Calculations on PtAu5Ag4 (space group P4/mmm) with r²SCAN+rVV10 (remark: doubtful) yield a D(E) averaged from about 0.4 eV below to about 0.4 eV above EF of 0.348 states/eV per atom.

Calculations on B_Ga (site 1 of 7) in Ga7P3Sb4 (space group Cm) (sublattice concentration 1/21) with ωB97X yield a calculated largest Eg near the Fermi energy of 4.554 eV and a calculated ε(lowest unoccupied) − ε(highest occupied) of 4.554 eV.

Calculations on Ba8Pd4TeS3 (space group C2/m) with PET-OMAD-S+D3(BJ) (machine-learned potential) yield a shear sound speed (polycrystalline) of 1.879 km/s and an elastic Debye temperature θD of 196.8 K.

Calculations on Co5CuGa4 (space group P4/mmm) with DFT-PBEsol yield an average volume per atom of 11.3 A^3/atom.

With hybrid DFT (HSE06), we obtain for CoPd2Al3 (space group P4/mmm) a net magnetization of 0.22 Bohr magnetons per atom.

With BLYP+D3(BJ), we obtain for Cl substituting for S in MgCdSSe (space group Pmc21) (1 in 8) a calculated largest Eg near the Fermi energy of 1.903 eV and a calculated ε(lowest unoccupied) − ε(highest occupied) of 0.000 eV.

Calculations on In_Mn in ScMnF5 (space group C2/c) (sublattice concentration 1/4) with DD-RSH-CAM yield a calculated ε(lowest unoccupied) − ε(highest occupied) of 4.008 eV, a net spin magnetization integrated over the cell of 16 μB and a maximum atom-resolved spin moment of 4.493 μB.

Calculations on Pb3STeSe (space group C2/m) with vdW-DF-cx (remark: doubtful: it includes the strain energy of another functional's geometry) yield a mixing energy relative to Pb3STe2 and Pb3SSe2 in the P-3m1 structure of 13.12 meV per atom.

Calculations on neutral V_Te (site 7 of 8) in Ge2BiSb3Te8 (space group Cm) (42-atom host supercell) with r²SCAN-L yield a calculated largest Eg near the Fermi energy of 0.408 eV and a calculated ε(lowest unoccupied) − ε(highest occupied) of 0.408 eV.

With WC, we obtain for MgHgZn2Te2Se2 (space group C2) (remark: doubtful: it includes the strain energy of another functional's geometry) a mixing energy relative to MgHgZn2Se4 and MgHgZn2Te4 in the I-42m structure of 8.308 meV per atom.

Calculations on neutral In_i in InGa2AlS6 (space group C2/c) (40-atom host supercell) with DFT (r2SCAN) yield a maximum host-atom displacement Δr_max of 2.217 Å.

Calculations on NaLi2Rh3S6 (space group R-3) with DFT (r2SCAN) yield a hole effective mass (harmonic mean over directions) of 1.332 m₀, a polycrystalline shear modulus in the Voigt-Reuss-Hill approximation of 40.31 GPa, a Young's modulus E in the Hill approximation of 102.6 GPa, a mixing energy relative to LiRhS2 and NaRhS2 in the P-3m1 structure of 13.77 meV per atom, a Poisson's ratio (Voigt–Reuss–Hill average) of 0.273 and a polycrystalline longitudinal elastic wave velocity vl of 5.357 km/s.